First-principles data

[r²SCAN-D4//ωB97X-D3(BJ)] gaseous SiH2FCl, name: chlorofluorosilane (remark: this method's mean absolute error is over its lab check's limit): vertical ionization potential = 11.53 eV
[HSE06 on r²SCAN geometries] amorphous indium gallium zinc oxide with an atomic ratio of In:Ga:Zn = 4:1:1, O atom (bonded to 3 In and 1 Ga; 2.65 Å from the defect) at an O vacancy holding one H (charge -1; as H on metal; the missing O was bonded to 3 In and 1 Zn; nearest metals Ga at 1.7 Å, In at 1.7 Å, In at 2.5 Å, In at 2.9 Å and Zn at 3.2 Å) (remark: such values missed their lab check; a learned potential made the glass; metals trap two of the electrons, and in HSE06 such forms are almost never as stable as charge +1): ¹⁷O C_Q = 2.55 MHz
[HSE06 ΔSCF on r²SCAN+rVV10 geometries] p(2×2) asymmetric-dimer reconstruction of clean Si(100), surface Si atom (bonded to 4 Si; 1.0 Å below the adsorbate-free surface's top heavy atom; one of 2 alike) beside intact adsorbed SOCl2, adsorbed at an areal density of 0.85/nm² (remark: its lab check passed, but had no case like this; at best metastable, as a reacted form is lower; a bond of the surface opens): Si 2p3/2 binding energy (referenced to the vacuum level of the adsorbate-free surface, calibrated to one measured line) = 104.59 eV, Si 2p3/2 binding energy shift relative to the substrate peak = 0.29 eV
[r2SCAN] MoP (space group P-6m2), free-standing 3.08 nm thick (10-10) film, 22 atomic layers, unlike faces with the top one P-terminated, 300 K, current along [0001], by projection on atomic spheres: G_layer/G_total (ballistic, layer 7 from the top, P) = 0.7 %, G_layer/G_total (ballistic, layer 8 from the top, Mo) = 7.9 %, G_layer/G_total (ballistic, layer 9 from the top, P) = 0.7 %, G_layer/G_total (ballistic, layer 10 from the top, Mo) = 7.5 %, G_layer/G_total (ballistic, layer 11 from the top, P) = 0.7 %, G_layer/G_total (ballistic, layer 12 from the top, Mo) = 7.7 %
[r²SCAN+rVV10] short-circuited CoSi2(111)/AlN(0001)/CoSi2(111) capacitor with a wurtzite film and Si-terminated electrodes, monodomain film of 8 cation layers, CoSi2 in the fluorite structure strained to match it, abrupt interfaces (remark: the same calculation in HSE06 missed its lab check; an electrode reconstructed): electron Schottky barrier height with polarization pointing away from the interface = 1.96 eV, n-type SBH (polarization into the interface) = 2.44 eV, Φ_p (P pointing away from the interface) = 2.98 eV, p-type SBH (polarization into the interface) = 2.50 eV
[PBEsol + Landauer transport] Si substituting for Co at the Σ9 (221)[1-10] symmetric tilt grain boundary in fluorite CoSi2, boundary loaded with 0.79 solute atoms per nm² (remark: the same calculation in r2SCAN missed its lab check on pure metals' clean boundaries; may not be converged): Δγ_GB (specific resistance change from the clean GB) = -0.12 fΩ m², specific resistance (resistance × area) = 1.77 fΩ m², mean reflection coefficient for electrons = 59.2 %, Landauer conductance divided by cross-sectional area = 0.3342 ×10¹⁵ S/m²
[LDA] wurtzite-structure AlN containing 16.7 at.% zinc and 8.33 at.% vanadium relative to total cations, relaxed lattice parameters and positions (zero stress), one Al36Zn8V4N48 SQS, no configurational averaging (remark: the same calculation in r2SCAN+rVV10 missed its lab check; the gap is narrow, which makes responses unsure): ε∞ (E ⊥ c) = 5.71, high-frequency dielectric constant parallel to the c axis = 6.17
[r2SCAN] a-In-Zn-O (cation ratio In:Zn = 1:2), In atom (bonded to 5 O; 2.75 Å from the defect) at interstitial H (charge -1; as a hydroxyl; nearest metals Zn at 2.3 Å, Zn at 2.4 Å, Zn at 2.5 Å, In at 2.8 Å and Zn at 3.0 Å) (remark: such values missed their lab check, which had only other elements; a learned potential made the glass; metals trap two of the electrons, and in HSE06 such forms are almost never as stable as charge +1): quadrupole coupling constant C_Q of ¹¹⁵In = 80 MHz, η_Q = 0.61
[rev-vdW-DF2] Pb adatom on a free-standing 1H-TaS2 monolayer containing a single top-layer S vacancy, adsorption minimum, atom coming from beneath the sheet (remark: the same calculation in r2SCAN+rVV10 missed its lab check): z (mid-plane of the sheet = 0) = -3.32 angstrom
[PBEsol on r²SCAN geometries] an extra K atom in amorphous WN, relaxed from the largest voids, mean over sites (remark: the same calculation in r2SCAN missed its lab check; a learned potential made the glass; a lower path may be missing; some hops end in hardly any well; other atoms move most in some hops; single hops understate the barrier to diffusion): migration barrier of the lowest-energy single hop, relative to its starting site = 3.27 eV, solution energy at the transition state of the lowest-barrier hop (bulk K reference) = 4.32 eV
[HSE06 on r²SCAN geometries] amorphous indium gallium zinc oxide with an atomic ratio of In:Ga:Zn = 1:1:2, O atom (neighbours Ga at 1.87 Å (which has 4 O), Zn at 1.91 Å (4 O), Ga at 2.01 Å (5 O); 3.15 Å from the defect) at an O vacancy (charge +1; the missing O was bonded to 1 In and 2 Zn; nearest metals Zn at 1.7 Å, Zn at 2.2 Å, In at 2.2 Å, Zn at 2.8 Å and In at 3.2 Å) (remark: not checked against measurements; a learned potential made the glass; it may ionize in a larger cell; this form is never the stable one in HSE06): isotropic component of the ¹⁷O hyperfine tensor = -32.1 MHz, ¹⁷O HFC tensor principal value of least magnitude = -27.7 MHz, oxygen-17 principal hyperfine parameter A of intermediate magnitude = -27.9 MHz, largest-magnitude principal value of the ¹⁷O hyperfine tensor = -40.7 MHz
[r2SCAN] m-zirconia, oxygen-site tellurium, O site in a shell of 4 Zr, mean radius 2.21 Å, charge states +4 and +3 with net moments of 0 μB and 1 μB respectively (remark: it has rearranged away from the named sites; one charge is never the lowest (negative U); the host also self-traps holes; such values missed their lab check): PL band width W(0 K) for hole capture by the +3 state = 0.52 eV